Calculated properties

The reaction Hf* + TaF5(g) → [1 Ta in Hf's place, with 1 F adsorbed]* + HfF4(g) at a top Hf atom (originally bonded to 6 O) on bare monoclinic HfO2(-111) (1.31 nm² cell) was studied in ωB97M-V//r2SCAN+rVV10 (remark: not checked against measurements), where its reaction energy of the conversion equals -0.65 eV. The reaction In* + GaCl3(g) → [1 Ga in In's place]* + InCl3(g) at a top In atom (originally bonded to 5 O) on adsorbate-free In2O3(111) (bixbyite) (1.78 nm² cell) was studied in RPBE//r2SCAN+rVV10 (remark: not checked against measurements), where its reaction energy of the conversion equals 0.04 eV. Within HSE06-D3(BJ)//r2SCAN+rVV10, the reaction Mg* + GaCl3(g) → [1 Ga in Mg's place, with 1 Cl adsorbed]* + MgCl2(g) at a top Mg atom (originally bonded to 5 O) on MgO(100) at zero adsorbate coverage (1.41 nm² cell) (remark: not checked against measurements) is found to have a reaction energy of the conversion of 0.41 eV. Within rev-vdW-DF2//r2SCAN+rVV10, the reaction Ga* + MoF6(g) → [1 Mo in Ga's place, with 3 F adsorbed]* + GaF3(g) at a top Ga atom (originally bonded to 3 O) on Ga2O3(010) (β phase, bare surface) (1.37 nm² cell) (remark: not checked against measurements; the surface is metastable, as it has a lower form) is found to have a reaction energy of the conversion of -3.43 eV. Within HSE06-D3(BJ)//r2SCAN+rVV10, the reaction Cu* + TiCl4(g) → [1 Ti in Cu's place, with 2 Cl adsorbed]* + CuCl2(g) at a top Cu atom (originally bonded to 3 O) on CuO(111) at zero adsorbate coverage (1.39 nm² cell) (remark: not checked against measurements; another spin state is close in energy; r2SCAN+rVV10 distorts this crystal's cell) is found to have a reaction energy of the conversion of -1.60 eV. Within rev-vdW-DF2//r2SCAN+rVV10, the reaction Zr* + SnCl4(g) → [1 Sn in Zr's place]* + ZrCl4(g) at a top Zr atom (originally bonded to 6 O) on clean monoclinic ZrO2(-111) surface (1.33 nm² cell) (remark: not checked against measurements) is found to have a reaction energy of the conversion of 1.77 eV. Within HSE06-D3(BJ)//r2SCAN+rVV10, the reaction Ni* + AlCl3(g) → [1 Al in Ni's place, with 1 Cl adsorbed]* + NiCl2(g) at a top Ni atom (originally bonded to 5 O) on NiO(100) at zero adsorbate coverage (1.38 nm² cell) (remark: not checked against measurements) is found to have a reaction energy of the conversion of -1.22 eV. Within HSE06-D3(BJ)//r2SCAN+rVV10, the reaction Ti* + 2 Ga(CH3)3(g) → [2 Ga in Ti's place, with 2 CH3 adsorbed]* + Ti(CH3)4(g) at a top Ti atom (originally bonded to 5 O) on bare r-TiO2(110) (r = rutile) (1.15 nm² cell) (remark: not checked against measurements; a state may be metastable; sensitive to the slab's thickness; the new atom lies far from the old one's site) is found to have a reaction energy of the conversion of 1.74 eV. The reaction Sn* + TiF4(g) → [1 Ti in Sn's place]* + SnF4(g) at a top Sn atom (originally bonded to 5 O) on bare r-SnO2(110) (r = rutile) (1.29 nm² cell) was studied in RPBE//r2SCAN+rVV10 (remark: not checked against measurements; sensitive to the slab's thickness), where its reaction energy of the conversion equals 1.46 eV. The reaction Si* + TiF4(g) → [1 Ti in Si's place]* + SiF4(g) at a top Si atom (originally bonded to 4 O) on amorphous SiO2 with a free OH coverage of 1.4 per nm² (1.45 nm² cell) was studied in ωB97M-V//r2SCAN+rVV10 (remark: not checked against measurements; one patch of a glass that a learned potential made; the site is in a strained three-membered ring; the surface is metastable, as it has a lower form), where its reaction energy of the conversion equals -0.37 eV. The reaction Y* + TaCl5(g) → [1 Ta in Y's place, with 2 Cl adsorbed]* + YCl3(g) at a top Y atom (originally bonded to 5 O) on adsorbate-free Y2O3(111) (bixbyite) (1.94 nm² cell) was studied in rev-vdW-DF2//r2SCAN+rVV10 (remark: not checked against measurements), where its reaction energy of the conversion equals -4.41 eV. Within RPBE//r2SCAN+rVV10, the reaction Cr* + Al(CH3)3(g) → [1 Al in Cr's place]* + Cr(CH3)3(g) at a top Cr atom (originally bonded to 5 O) on bare Cr2O3(01-12) (1.32 nm² cell) (remark: not checked against measurements) is found to have a reaction energy of the conversion of 0.24 eV.